At the PW91 level, a Na atom occupying a Cu lattice site in tetragonal CuFe₂O₄ (No. 141) (1 of 4 replaced) shows a N(E) within ~0.4 eV of EF of 0.745 states/eV per atom, a spin polarization ratio near the Fermi energy of -92.24 %, a total spin moment per cell of 12 μB and a maximum local spin moment of 1.393 μB.
At the LDA level, a (110) film of HfZrZn (about 9 Å thick, with Cd for the outermost Zn) shows a N(E) within ~0.2 eV of EF of 0.951 states/eV per atom.